DFT results

crystal; symmetry; method; θD from elastic constants [K]
silver indium fluoride (Ag5InF8); C2/m, #12; r²SCAN; 147.2
Ga4Se3S2; C2/m; PBEsol; 304.7
intermetallic Ag6Ga; C2/m, #12; PBEsol; 222.1
SrCaMgAsP; Cmc21; PBEsol; 346.4
La2SbTe; R-3m, #166; HSE06; 222.9
D022 TaPt3; -; PBEsol; 330.4
HgSn3Te3Se; Amm2, #38; PBEsol; 166.3
hafnium zirconium cobalt arsenide (HfZrCo2As2); P-4m2, #115; BEEF-vdW; 389.5